Calculated properties

NiSnTeO6 in P-31c was studied in r2SCAN+U, where its hull distance equals 40 meV per atom, its D_calc equals 6.72 g/cm3 and its formation energy with SOC equals -1.443 eV atom⁻¹.
gold difluoride in Immm was studied in r2SCAN+rVV10, where its hull distance equals 119 meV per atom, its E_coh per atom equals 2.79 eV atom⁻¹, its D_calc equals 8.42 g/cm3 and its formation energy with SOC equals -0.925 eV atom⁻¹.